near-interface O interstitial in the o-Hf0.5Zr0.5O2(100)/a-SiO2 stack, 0.2 Å into the orthorhombic Hf0.5Zr0.5O2 from interface 1, bonded to 1 Hf + 2 Zr at charge +1, bonded to 1 Hf + 2 Zr at charge -2; HISS (remark: one site in one model; the defect moves or rebonds away from this site; the same calculation in HSE06 missed its lab check); E(+1/0) − Ev, orthorhombic Hf0.5Zr0.5O2 2.41 eV; E(0/-2) − Ev, orthorhombic Hf0.5Zr0.5O2 2.57 eV
an O vacancy with 2 N in place of 2 O beside it near the interface of orthorhombic Hf0.5Zr0.5O2(100) on amorphous Al2O3, 0.7 Å into the amorphous Al2O3 from interface 1; HISS (remark: one site in one model; the same calculation in HSE06 missed its lab check); E(+2/0) − Ev, orthorhombic Hf0.5Zr0.5O2 3.13 eV